Computed values

Task: estimate the HSE06-D3(BJ)//r2SCAN+rVV10 result for tetrakis(dimethylamido)molybdenum adsorbed on a full inhibitor layer of (dimethylamino)trimethylsilane (bound by SiMe3(NMe2) + H* → SiC3H9* + C2H7N; 2.8 per nm²), less one molecule per cell, on amorphous SiO2 with 4.1 OH per nm² (1.45 nm² cell) (remark: not checked against measurements; one patch of a glass that a learned potential made; the slab has a lower form).
Answer: molecular adsorption energy (negative if bound) -0.76 eV